Simulation summary

Compound, Space group, Theory, Result
Rb6O2Se, #12, r2SCAN+rVV10, formation enthalpy -1.1 eV per atom
Rh6Ga5Sn, #65, r²SCAN, interband part of Im ε(ω) at a photon energy of 3 eV 12; interband part of Im ε(ω) at a photon energy of 5 eV 5.1
SrCa2VCl8, #10, r2SCAN+U+rVV10, hole effective mass along [001] 23 m_e
Ba12In3O4, Im-3, r2SCAN+rVV10, magnetic moment 0.0 μB per atom
CaMg30FeO32, #123, HSE, maximum absolute local magnetic moment on Fe (atomic-sphere integration) 3.38 Bohr magnetons
Zr2Rh3Ir3, #47, r²SCAN, interband part of Im ε(ω) at a photon energy of 0.5 eV 29; interband part of Im ε(ω) at a photon energy of 0.75 eV 37; interband part of Im ε(ω) at a photon energy of 1 eV 48; interband part of Im ε(ω) at a photon energy of 1.25 eV 48; interband part of Im ε(ω) at a photon energy of 1.5 eV 32; interband part of Im ε(ω) at a photon energy of 2 eV 22
Cu7Ag, #139, r²SCAN, product of resistivity and electron mean free path along the least favourable axis 7.41 ×10⁻¹⁶ Ω m²
V6CoAu, Pm-3, r²SCAN, "lightness in the CIE L*a*b* color space 85; a* value -1; CIELAB b* (+ yellow, − blue) 6; chroma C* 6"
TiSe2O5, #15, r2SCAN+U+rVV10, computed smallest direct gap 2.20 eV
BaAc2MnS5, #140, r2SCAN+rVV10, hole eff. mass (ab plane) 3.9 m_e; hole effective mass along [001] 1.7 m_e
CaAu9Bi2, #166, r²SCAN, modulus of the bismuth nuclear quadrupole coupling e²Qq/h 52.1 MHz; highest nuclear quadrupole resonance frequency of bismuth 8.68 MHz
Sr2LaWO6, #2, r2SCAN+U, G-modulus 51.4 GPa; Young's modulus 136 GPa; Poisson's coefficient ν 0.32; crystallographic density Dx 6.57 g cm⁻³; bulk modulus (K) 129 GPa; elastic anisotropy index Aᵁ 0.28
V5Cr4Pd, #123, r²SCAN, ωp 3.84 eV; rms Fermi velocity ⟨v_F²⟩^(1/2) 2.94 ×10⁵ m/s; bulk resistivity × electron mean free path 11.2 ×10⁻¹⁶ Ω m²; lowest plasma frequency ωp 2.71 eV; plasma frequency along the direction where it is highest 4.30 eV; product of bulk resistivity and mean free path (ρ0λ) along the optimal axis 9.00 ×10⁻¹⁶ Ω m²
CaPdPtIn, #216, r²SCAN, interband part of Im ε(ω) at a photon energy of 0.5 eV 88; interband part of Im ε(ω) at a photon energy of 0.75 eV 61; interband part of Im ε(ω) at a photon energy of 1 eV 17; interband part of Im ε(ω) at a photon energy of 1.25 eV 11; interband part of Im ε(ω) at a photon energy of 1.5 eV 13; interband part of Im ε(ω) at a photon energy of 2 eV 7.0
La3TiAl8, #160, r²SCAN, EFG Vzz (Ti) 0.02 ×10²¹ V/m²
breyite (CaSiO3), -, r2SCAN + spin-orbit coupling, spin-splitting energy ΔE (VB) 0.00 meV; coefficient α of the SOC-induced valence-band spin splitting 0.00 eV Å; magnitude of the conduction-band spin splitting 0.00 meV; coefficient α of the linear-in-k spin splitting in the conduction band 0.00 eV Å